r2SCAN run on ordered Ba0.5Sr0.5Fe2O4 (P-31m, No. 162) (remark: not the ground state) finished: largest spin moment on one atom = 4.050 μB